{"formula": "NaBi3", "sg": "P63/mmc", "case": "(0001) surface, 11.2 Å film", "xc": "PBEsol", "E_vac − EF [eV]": 3.70}
{"formula": "CsCl-type FeTi", "case": "(110) face, 8.2 Å film", "xc": "r²SCAN", "E_vac − EF [eV]": 4.60}